DFT results

Compound, Space group, System, Functional, Cell volume per atom [Å³/atom]
HfZr2Ta3N6, "Pmm2, no. 25", -, PBE, 11.3
ordered Mg0.25Zn0.75O, "R3m, no. 160", -1.5% (10-10) biaxial strain, PET-OMAD-S (machine-learned potential), 11.7